DFT results

Formula & Space group & Theory & Atomic volume [Å³/atom] \\
\hline
LaBiO$_2$I$_2$ & No. 99 & SCAN & 26.2 \\